DFT results

According to r2SCAN + Landauer transport, Si at the Σ13(510)[001] symmetric tilt GB in bcc Mo (interstitial impurity, 1.32 impurity atoms per nm²) (remark: this method missed its lab check on pure metals' clean boundaries; may not be converged) has a solute contribution to the specific grain boundary resistance of 0.047 fΩ m², an ASR (area-specific resistance) of 0.635 fΩ m², an average reflection probability R of 43.9 % and a Landauer G/A of 0.6918 ×10¹⁵ S/m².